Calculated properties

Calculations on orthorhombic Hg1 O3 Zn2 (#43) with GW (G0W0 from HSE06) yield a computed minimum direct band gap of 1.60 eV.
Calculations on Sr3MgRu2O9 (P21/c) with r2SCAN meta-GGA yield a slowest spin-wave velocity vsw of 16 km s⁻¹.
With r2SCAN+rVV10, we obtain for rhombohedral Au1 Sb2 Sr4 (#166) a main component Vzz of the EFG tensor at Au of -2.66 ×10²¹ V/m², a ηQ(Au) of 0.00, a size of the Au NMR quadrupolar coupling CQ of 35.1 MHz and a highest Au NQR frequency of 17.6 MHz.
Calculations on an orthorhombic BiF3(101)/rhombohedral InSe(0001) junction with r2SCAN+rVV10 with HSE06 band edges (remark: this method missed its lab check) yield a CBO (BiF3 relative to InSe) of 0.82 eV.
With r2SCAN+SOC, we obtain for rhombohedral Mn1 Se2 (#166) a manganese orbital moment m_orb for the [−0.08 −0.04 1] spin direction of 0.029 μ_B, a selenium orbital moment m_orb for the [−0.08 −0.04 1] spin direction of 0.019 μ_B, a manganese orbital moment m_orb for the [0.29 1 0] spin direction of 0.026 μ_B and a selenium orbital moment m_orb for the [0.29 1 0] spin direction of 0.017 μ_B.
Calculations on electrons in La2SiO4(CO3) (P-1) with HSE06+SOC yield a 600 K Seebeck coefficient when doped to 1e+18 carriers per cubic centimeter of -720 uV/K, a 600 K Seebeck coefficient when doped to 1e+19 carriers per cubic centimeter of -522 uV/K, a 600 K Seebeck coefficient when doped to 1e+20 carriers per cubic centimeter of -324 uV/K and a 600 K Seebeck coefficient when doped to 1e+21 carriers per cubic centimeter of -123 uV/K.
With r2SCAN meta-GGA, we obtain for Sc2MgIr4Al (P4/mmm) a size of the Ir NMR quadrupolar coupling CQ of 58.0 MHz and a highest Ir NQR frequency of 31.6 MHz.
Calculations on monoclinic Ag1 In1 Mg1 Se3 (#8) with r2SCAN+rVV10 yield a one-dimensional rms displacement of Ag atoms at 298 K of 0.201 angstrom, a one-dimensional rms displacement of Mg atoms at 298 K of 0.140 angstrom, a one-dimensional rms displacement of In atoms at 298 K of 0.131 angstrom and a one-dimensional rms displacement of Se atoms at 298 K of 0.137 angstrom.
Calculations on iridium-193 Mössbauer spectra of triclinic Cu2 Ir1 Ni1 O6 (#1) with r2SCAN meta-GGA yield an Ir Mössbauer ΔEQ of 1.58 mm/s, a main component Vzz of the EFG tensor at Ir of 10.0 ×10²¹ V/m² and a ηQ(Ir) of 0.38.
Calculations on Nb_{Zr} in monoclinic ZrO2 (in the growth that favours it most) with r2SCAN with HSE06 band edges yield a defect formation energy ΔHD,q (q = +1, EF = EV) of -3.47 eV, a defect formation energy ΔHD,q (q = 0, EF = EV) of 0.45 eV and a defect formation energy ΔHD,q (q = -1, EF = EV) of 4.86 eV.
With r2SCAN meta-GGA, we obtain for monoclinic Au1 Ge4 Rh3 (#6) a main component Vzz of the EFG tensor at Au of 15.0 ×10²¹ V/m², a ηQ(Au) of 0.61, a size of the Au NMR quadrupolar coupling CQ of 199 MHz and a highest Au NQR frequency of 105 MHz.
Calculations on Nb_{Ti} in triclinic O12 Pb4 Ti1 Zr3 (#1) (in the growth that favours it most) with r2SCAN with HSE06 band edges (remark: further charges may be stable) yield a defect formation energy at mid-gap of -0.40 eV.
Calculations on monoclinic ordered Ga0.75Al0.25N (#8) with r2SCAN meta-GGA (remark: signs depend on the cell's orientation) yield a bare electronic contribution to r53 of 0.05 pm/V.
Calculations on p-type conduction in triclinic C6H8O4Zn (#2) with HSE06+SOC (remark: The holes are so heavy that they may hop rather than move in bands, which the calculation assumes) yield a 900 K Seebeck coefficient when doped to 1e+18 carriers per cubic centimeter of 779 uV/K, a 900 K Seebeck coefficient when doped to 1e+19 carriers per cubic centimeter of 580 uV/K, a 900 K Seebeck coefficient when doped to 1e+20 carriers per cubic centimeter of 382 uV/K and a 900 K Seebeck coefficient when doped to 1e+21 carriers per cubic centimeter of 188 uV/K.
Calculations on a-Sb–Te (15 at.% Sb and 85 at.% Te) with r2SCAN+rVV10 yield a gravimetric density of 5.691 g/cm^3, an average CN of 2.338 and a bond length averaged over all bonds of 2.840 angstrom.
Calculations on Nb_{U} in tetragonal K2 O4 U1 (#139) (in the growth that favours it most) with r2SCAN with HSE06 band edges yield a defect formation energy at mid-gap of 0.98 eV.
Calculations on trigonal Bi1 F6 Hg1 Na1 (#143) with r2SCAN meta-GGA yield a main component Vzz of the EFG tensor at Hg of 0.99 ×10²¹ V/m², a ηQ(Hg) of 0.00, a size of the Hg NMR quadrupolar coupling CQ of 9.23 MHz and a highest Hg NQR frequency of 4.61 MHz.
With r2SCAN+rVV10, we obtain for tetragonal Ca5 P3 (#140) a net magnetization of 0.00 μB/atom.
With r2SCAN+rVV10 with HSE06 band edges, we obtain for an orthorhombic BiInO3(010)/cubic KMnF3(110) junction a CBO (BiInO3 relative to KMnF3) of -1.65 eV.
Calculations on Rb5RuO4 (P4/nmm) with r2SCAN+rVV10 yield an electron population outside the atomic regions per formula unit of 0.37.
With r2SCAN meta-GGA, we obtain for the amorphous Ti0.9Ba0.1O1.9/GaN interface (remark: a learned potential made the glass) an insulator mass density ρ of 3.481 g/cm^3 and an electronic dielectric constant of the gate insulator of 4.180.
Calculations on W on Ti's site in Pb2ZrTiO6 (R3m) with r2SCAN with HSE06 band edges yield a zero-phonon line (ZPL) for hole capture at q = +1 of 3.08 eV, a Franck–Condon relaxation energy on hole trapping by the +1 charge state of 0.79 eV, an average phonon energy for hole capture in charge state +1 of 83 meV, a vertical emission energy for radiative hole capture by the +1 state of 2.29 eV and an emission FWHM at room temperature for hole capture in charge state +1 of 0.63 eV.
With r2SCAN+SOC, we obtain for Ni5Pt2 (C2/m) a platinum orbital moment m_orb for the [1 0 −0.64] spin direction of 0.103 μ_B and a platinum orbital moment m_orb for the [0.41 0 1] spin direction of 0.100 μ_B.
Calculations on tetragonal Ga1 Mn3 Pd12 (#123) with r2SCAN+SOC yield a magnetic anisotropy constant K of 0.039 MJ/m³ and an E_MAE of 0.019 meV per magnetic atom.